Calculated properties

crystal; space group; method; elastic tensor component C44 [GPa]; ν_VRH; longitudinal wave speed cL in a polycrystal [km/s]; isotropic aggregate VS [km/s]; Debye temperature from elastic wave velocities [K]
Ta4Co5; I4/mmm; EAM (force field); 120.9; 0.351; 4.625; 2.216; 312.0